First-principles data

[ωB97X-D3(BJ)] gaseous InMe(OH)2⁻, doublet, anion of: dihydroxo(methyl)indium: zero-point vibrational energy = 1.612 eV
[ωB97X-D3(BJ)] gaseous InMe2(SiH3)⁺, doublet, cation of: dimethyl(silyl)indium: zero-point vibrational energy = 2.590 eV
[ωB97X-D3(BJ)] gaseous InMe2(NEtMe)⁻, doublet, anion of: (ethylmethylamido)dimethylindium: zero-point vibrational energy = 4.857 eV
[ωB97X-D3(BJ)] gaseous Pt(CO)2(SMe2)⁺, doublet, cation of: dicarbonyl(dimethyl sulfide)platinum: zero-point vibrational energy = 2.565 eV
[ωB97X-D3(BJ)] gaseous Ni(C2H4)(CO)⁻, doublet, anion of: carbonyl(ethylene)nickel: zero-point vibrational energy = 1.589 eV
[ωB97X-D3(BJ)] gaseous Ti(NEtMe)3, name: tris(ethylmethylamido)titanium: zero-point vibrational energy = 9.025 eV
[ωB97X-D3(BJ)] gaseous GaMe2(AsH3), name: (arsine)dimethylgallium: zero-point vibrational energy = 2.599 eV
[ωB97X-D3(BJ)] gaseous FeCp(SiH3)(CO)2⁺, doublet, cation of: dicarbonyl(cyclopentadienyl)(silyl)iron: zero-point vibrational energy = 3.546 eV
[ωB97X-D3(BJ)] gaseous InEtCl⁻, singlet, anion of: chloro(ethyl)indium: zero-point vibrational energy = 1.738 eV
[ωB97X-D3(BJ)] gaseous AlMe2(OiPr)⁺, doublet, cation of: isopropoxodimethylaluminium (DMAI): zero-point vibrational energy = 4.594 eV
[ωB97X-D3(BJ)] gaseous GeMe2(iPr)⁺, singlet, cation of: isopropyldimethylgermanium: zero-point vibrational energy = 4.549 eV
[ωB97X-D3(BJ)] gaseous FeO2⁻, sextet, anion of: iron dioxide (remark: a ground state's spin is unsure): zero-point vibrational energy = 0.113 eV
[ωB97X-D3(BJ)] gaseous CuI2⁺, triplet, cation of: copper diiodide (remark: a ground state's spin is unsure): zero-point vibrational energy = 0.030 eV
[ωB97X-D3(BJ)] gaseous TaCl2(OEt)⁻, doublet, anion of: dichloro(ethoxo)tantalum: zero-point vibrational energy = 1.956 eV
[ωB97X-D3(BJ)] gaseous SeI⁻, singlet, anion of: selenium monoiodide: zero-point vibrational energy = 0.016 eV, harmonic wave number ν̃_harm = 251 cm^-1
[ωB97X-D3(BJ)] gaseous AuMe3(PMe3), name: trimethyl(trimethylphosphine)gold: zero-point vibrational energy = 6.148 eV